Compound  Space group  Case  Theory  Remark  Result  lab value
Mg2SiO4  P-3m1  Pt_Mg defect (site 2 of 2), 1 in 12  HSE06  -  theoretical widest gap near the Fermi level 3.151 eV; theoretical gap between filled and empty levels 3.151 eV; net spin moment of the cell 2 μB; largest spin moment on one atom 1.341 μB  undoped Mg2SiO4 (forsterite, Pnma): band gap = 8.7 eV (300 K, normal-incidence specular reflectance)
RuAsSe (0 0 1) surface  P2_1  8.5 Å film  LDA  doubtful: it includes the strain energy of another functional's geometry  surface energy 1.2 J/m2  -
Ta3W3S6SbTe5  Cm  far pair  HSE06+D3(BJ)  doubtful: it includes the strain energy of another functional's geometry  interaction energy of the pair (negative for attraction) 0.455 eV  -
Sr3Pt4Ga7  P-1  neutral Va_Ga defect (5-fold site), 28-atom cell, from the pure elements  r²SCAN  -  formation energy 1.2 eV  -
Ca4PAsBr2  P2/m  neutral Va_Ca defect (next to 1 As, 3 Br and 2 P), 32-atom cell  r²SCAN  -  net spin moment of the cell 2 μB; largest spin moment on one atom 0.240 μB  -
AuAsTe (0 0 1) surface  C2/m  6.6 Å film  HSE12  -  theoretical smallest direct gap 1.760 eV  -
Ba3MnSb2O9  P-3m1  Sn substituting for Sb, 1 in 4  SCAN+rVV10  doubtful: it includes the strain energy of another functional's geometry  substitution energy -0.7 eV  -
ZrTiSi2Te2  P4mm  -  LDA  -  density of states within about 0.4 eV of the Fermi level 0.284 states/eV per atom  -
Zr5NO2  C2/c  -  MACE-MPA-0 (machine-learned potential)  -  lowest optical phonon at the zone centre (negative if imaginary) 95.83 cm⁻¹  -
delafossite CuAlO2  R-3m  P substituting for O, 1 in 14  r2SCANh  doubtful: the run may have ended in a false, metastable or unconverged electronic or spin state  theoretical widest gap near the Fermi level 1.742 eV; theoretical gap between filled and empty levels 0.000 eV  -
AgAlSiS4  I-4  Ga substituting for Al, 1 in 5  revTPSS  doubtful: it includes the strain energy of another functional's geometry  substitution energy 1.0 eV  -
La2CoGe2  C2/m  Y_La defect (11-fold site), 1 in 12  AM05  -  density of states within about 0.4 eV of the Fermi level 0.842 states/eV per atom  -
La3Sn4Bi  I4/mcm  Sb_Bi defect, 1 in 4  GGA-PBEsol  -  substitution energy -0.5 eV  -
SrCrNiP2  I-4m2  Ti substituting for Cr, 1 in 5  r²SCAN  -  lattice constant a 3.842 Å; lattice constant c 12.20 Å; mean distance from the doped site to its 4 nearest neighbours 2.366 Å; change in volume per atom 4.497 %  -
YSc2InN4 (1 1 0) surface  Imma  6.9 Å film  r²SCAN  -  ionization potential 3.9 eV  -
Ti4Co7Ge6  Im-3m  Sn substituting for Co (6-fold site), 1 in 14  r²SCAN  -  density of states within about 0.4 eV of the Fermi level 0.589 states/eV per atom; spin polarisation near the Fermi level -0.30 %; largest spin moment on one atom 1.332 μB  -
TiAu2  I4/mmm  Hf_Ti defect, 1 in 9  BLYP  -  density of states within about 0.4 eV of the Fermi level 0.665 states/eV per atom; spin polarisation near the Fermi level 30.56 %; net spin moment of the cell 3.69 μB; largest spin moment on one atom 0.465 μB  -
hexagonal Gd2O3  P-3m1  -  GGA-PBEsol  -  largest spin moment on one atom 6.839 μB  -
V3Al  Pm-3n  Ru_Al defect, 1 in 8  GGA-PBEsol  -  substitution energy -1.0 eV  -
AgSn2As3 (0 1 0) surface  Cc  19.2 Å film  GGA-PBEsol  -  mean distance to the nearest neighbour 2.550 Å; distance between the film's outermost nuclei 17.43 Å; shortest distance between two atoms 2.510 Å  -
MgAs2O6 (11-20) surface  P-31m  7.2 Å film  HSE06  -  theoretical smallest direct gap 3.889 eV  -
dhcp FeH (11-20) surface  P6_3/mmc  5.2 Å film  HSE06  -  work function 3.5 eV  -
Ti5Si  Cmmm  -  r2SCAN+D3(BJ)-ATM+SOC  -  density of states within about 0.4 eV of the Fermi level 1.140 states/eV per atom  -
TaSn2Pt2Se10  P-3m1  -  r2SCAN+D3(BJ)  -  density of states within about 0.4 eV of the Fermi level 0.197 states/eV per atom  -